Mo3S4Se2TaTe2 (Cm, no. 8) / HSE06+D3(BJ) (remark: doubtful: it includes the strain energy of another functional's geometry) / formation energy referenced to the Cm phases of TaMo3Se6Te2 and TaMo3S6Te2 -5.992 meV atom⁻¹
Mo3S2Se4TaTe2 (Cm, no. 8) / r2SCAN (remark: doubtful: it includes the strain energy of another functional's geometry) / formation energy referenced to the Cm phases of TaMo3Se6Te2 and TaMo3S6Te2 -0.733 meV atom⁻¹